{"compound": "intermetallic Sc5Pt4Sn(1 0 1) slab", "space_group": "P4/mmm", "system": "d_slab = 12.8 Å", "method": "r2SCAN", "remark": "doubtful", "density of states N(E) averaged over approximately EF ± 0.2 eV [states/eV per atom]": 0.629}
{"compound": "ordered Rb2S0.5Se0.5", "space_group": "R-3m", "method": "HSE06", "calculated Eg (direct) [eV]": 2.881}
{"compound": "Nb11Mo", "space_group": "Cmmm", "system": "(010) surface, 13.8 Å film", "method": "BEEF-vdW", "remark": "doubtful: it includes the strain energy of another functional's geometry", "surface energy [J/m2]": 2.2}
{"compound": "InNbO4", "space_group": "C2/m", "method": "HSE06", "heat of formation [eV/atom]": -2.3}
{"compound": "intermetallic Mg2Y3", "space_group": "P4/mmm", "method": "PBEsol", "bulk modulus [GPa]": 42}
{"compound": "γ-iron", "system": "germanium substitutional (GeFe), 1 in every 27 substituted", "method": "BEEF-vdW", "energy of substitution [eV]": -0.7}
{"compound": "intermetallic Sr2PdAg(0 1 0) slab", "space_group": "P2_1/m", "system": "d_slab = 4.6 Å", "method": "TASK", "remark": "doubtful", "density of states N(E) averaged over approximately EF ± 0.2 eV [states/eV per atom]": 0.605}
{"compound": "calcium gallium germanide (Ca3Ga2Ge2)", "space_group": "Immm", "system": "(0 1 0) facet, d_slab = 8.9 Å", "method": "r2SCAN", "E_vac − EF [eV]": 3.5}
{"compound": "intermetallic TiFe2Rh", "space_group": "F-43m", "method": "PBEsol", "heat of formation [eV/atom]": -0.3}
{"compound": "titanium indium oxide (Ti6In2O)", "space_group": "P-3m1", "system": "(10-10) facet, d_slab = 20.3 Å", "method": "PBEsol", "density of states N(E) averaged over approximately EF ± 0.2 eV [states/eV per atom]": 1.194}
{"compound": "lead telluride (PbTe2)", "space_group": "Pnnm", "system": "(1 0 0) facet, d_slab = 9.2 Å", "method": "rev-vdW-DF2", "remark": "doubtful: it includes the strain energy of another functional's geometry", "surface energy [J/m2]": 0.4}
{"compound": "CaLaYAg", "space_group": "P4mm", "method": "r2SCAN", "V/N [Å³/atom]": 32}
{"compound": "strontium copper oxide (SrCu2O2)", "space_group": "I4_1/amd", "system": "nitrogen dopant on an oxygen site (NO), 25% N doping", "method": "r2SCAN", "length of lattice vector a [Å]": 5.478, "lattice parameter c [Å]": 9.891, "mean dopant-site bond length (CN = 2) [Å]": 1.799, "volume change per atom [%]": 1.264}
{"compound": "YbAu2", "space_group": "I4/mmm", "system": "(110) surface, 12.9 Å film", "method": "r²SCAN+D4", "E_vac − EF [eV]": 3.4}
{"compound": "Li5NBr2", "space_group": "Immm", "system": "neutral interstitial bromine (Br(i)), 40-atom simulation cell", "method": "r2SCAN", "maximum host-atom displacement [Å]": 1.418}
{"compound": "titanium niobium silicide (Ti2NbSi6)", "space_group": "C222", "system": "bismuth dopant on a silicon site (BiSi) (14-fold site), 1 in every 24 substituted", "method": "r²SCAN+SOC", "remark": "doubtful: it includes the strain energy of another functional's geometry", "energy of substitution [eV]": 2.4}
{"compound": "LaNi3PtGa6", "space_group": "Amm2", "method": "PBEsol", "bulk modulus [GPa]": 132}
{"compound": "intermetallic Au4Ag5InSn2", "space_group": "P3m1", "system": "gallium dopant on a tin site (GaSn) (site 1 of 2), 1 in every 8 substituted", "method": "HSE06", "energy of substitution [eV]": -0.5}
{"compound": "intermetallic NiCu2(10-11) slab", "space_group": "P-3m1", "system": "d_slab = 10.2 Å", "method": "mBEEF", "density of states N(E) averaged over approximately EF ± 0.2 eV [states/eV per atom]": 0.644}
{"compound": "BaGaSbF(1 0 1) slab", "space_group": "P4/nmm", "system": "d_slab = 8.3 Å", "method": "optB88-vdW", "VBM depth below vacuum [eV]": 4.1}
{"compound": "Be2Hf", "space_group": "P6/mmm", "system": "Li substituting for Be, 1 in 24", "method": "PBEsol", "energy of substitution [eV]": 1.7}
{"compound": "CaTi2WO8", "space_group": "C2/m", "system": "(100) surface, 7.0 Å film", "method": "HSE06", "calculated Eg (direct) [eV]": 4.612}
{"compound": "antiperovskite Ca3SnO", "space_group": "Pm-3m", "system": "C substituting for O, 1 in 8", "method": "TM", "remark": "doubtful: the moment doesn't fit the electron count, so bands are partly filled on this k-mesh", "net μ_spin per cell [μB]": 1.22, "highest spin moment of any atom [μB]": 0.132}
{"compound": "intermetallic Mg3Ag4Al", "space_group": "R-3m", "system": "zinc dopant on an aluminum site (ZnAl), 1 in every 4 substituted", "method": "HISS", "density of states N(E) averaged over approximately EF ± 0.4 eV [states/eV per atom]": 0.230}
{"compound": "intermetallic Mo2WAl", "space_group": "P4/mmm", "method": "r2SCAN", "density of states N(E) averaged over approximately EF ± 0.4 eV [states/eV per atom]": 0.840, "arithmetic mean of the Voigt and Reuss shear moduli [GPa]": 87.69, "aggregate Young's modulus Y (VRH) [GPa]": 233.7, "c11 [GPa]": 316.5, "c12 [GPa]": 191.4, "c13 [GPa]": 183.4}
{"compound": "intermetallic Sc3PtGa5(10-10) slab", "space_group": "P-62m", "system": "d_slab = 11.4 Å", "method": "PBEsol", "E_vac − EF [eV]": 3.8}
{"compound": "BaPb2C2O6F2", "space_group": "R-3m", "method": "SevenNet-l3i5 (machine-learned potential)", "remark": "doubtful: it includes the strain energy of another functional's geometry", "heat of formation [eV/atom]": -2.0}
{"compound": "Ba2CuGa3Ge4", "space_group": "C222", "system": "In substituting for Ga (4-fold site), 1 in 9", "method": "r²SCAN+rVV10", "energy of substitution [eV]": 0.2}
{"compound": "CsRb4Br5", "space_group": "I4/mmm", "method": "mBEEF", "remark": "doubtful: it includes the strain energy of another functional's geometry", "heat of formation [eV/atom]": -2.1}
{"compound": "Sr2CuSi2O7", "space_group": "P-42_1m", "method": "PBEsol", "arithmetic mean of the Voigt and Reuss shear moduli [GPa]": 38.42, "aggregate Young's modulus Y (VRH) [GPa]": 101.3, "c11 [GPa]": 158.3, "c12 [GPa]": 82.41, "c13 [GPa]": 57.46, "c33 [GPa]": 132.3}
{"compound": "CrPd4", "space_group": "I4/m", "system": "(001) surface, 3.9 Å film", "method": "PBEsol", "remark": "not the ground state", "E_vac − EF [eV]": 5.0}
{"compound": "intermetallic Y4Cu2ZnGa", "space_group": "R-3m", "method": "r2SCAN", "density of states N(E) averaged over approximately EF ± 0.4 eV [states/eV per atom]": 0.706}